| Crystal | Case | Theory | Average nearest-neighbor distance [Å] | Separation of the outermost nuclei along the surface normal [Å] | Lattice parameter a [Å] | Average distance from the P site to its 4 nearest neighbors [Å] |
|---|---|---|---|---|---|---|
| Br1 Cl1 P2 Zr2 | nanosheet | DFT-PBEsol | 2.637 | 7.390 | 3.807 | 2.557 |